According to HSE, Li3TaS4 in No. 13 has a formation energy from the elements of -1.32 eV atom⁻¹. At the r2SCAN+U level, CaFeF6 in P-1 shows a formation energy from the elements of -2.90 eV atom⁻¹. At the r²SCAN level, LaPt2In in P63/mmc shows a formation energy from the elements of -1.02 eV atom⁻¹. At the r²SCAN level, KPt4SbTe3 in No. 12 shows a formation energy from the elements of -0.48 eV atom⁻¹. At the GGA-PBE level, Y3CoAl3Si2 in No. 189 shows a formation energy from the elements of -0.72 eV atom⁻¹. According to HSE, AgLa2O4 in No. 139 has a formation energy from the elements of -2.52 eV atom⁻¹. According to r²SCAN, EuCl3 in No. 176 has a formation energy from the elements of -2.27 eV atom⁻¹. Measurements on EuCl3 (P63/m) find a formation enthalpy of -936 kJ/mol, or -2.43 eV/atom (298 K). At the GGA-PBE level, YCoH3 in No. 63 shows a formation energy from the elements of -0.48 eV atom⁻¹. According to r²SCAN, Ag2CdZn in No. 225 has a formation energy from the elements of -0.02 eV atom⁻¹. At the r2SCAN+rVV10 level, Ni3SnN in No. 221 shows a formation energy from the elements of -0.05 eV atom⁻¹. According to GGA-PBE, NdTiN2 in No. 166 has a formation energy from the elements of -1.34 eV atom⁻¹. At the r²SCAN level, CaB2O4 in Imm2 (no spin) shows a formation energy from the elements of -2.89 eV atom⁻¹. As measured, CaB2O4 (Pbcn) has a formation enthalpy of -2031 kJ/mol, or -3.0071 eV/atom (298 K). At the r²SCAN level, Cs6NaSbTe in No. 174 shows a formation energy from the elements of -0.62 eV atom⁻¹. According to rev-vdW-DF2, CsTaCl6 in No. 15 has a formation energy from the elements of -1.77 eV atom⁻¹. Experimentally, CsTaCl6 (phase not stated) has a formation enthalpy of -1410 kJ/mol (single crystal, 298 K). At the r2SCAN+rVV10 level, GdPtCu2Zn2 in No. 8 shows a formation energy from the elements of -0.47 eV atom⁻¹. At the HSEsol level, TmAgTe2 in No. 164 shows a formation energy from the elements of -1.06 eV atom⁻¹.